First-principles data

With HSE06, we obtain for a Si-for-N substitution in gallium nitride (GaN) (zero net charge, N↑ − N↓ = 1) (remark: from a small supercell, whose images affect the defect strongly) a d(Si–Ga) for the 4th nearest Ga atom of 2.27 Å and a k_stretch(Si–Ga) for the 4th nearest Ga of 9.2 eV/Å².